Computed values

Co₂Cu₃Al₃ [P6̄m2], on the lattice of Ir2Cu3Al3; DFT (PBEsol); mean density of states in a window of roughly ±0.2 eV centred on EF 0.729 states/eV per atom; largest atomic spin magnetic moment 0.000 Bohr magnetons
Ti₄In₂BO [P3̄m1]; PET-OMat-S (machine-learned potential); cell volume per atom 15.6 Å³/atom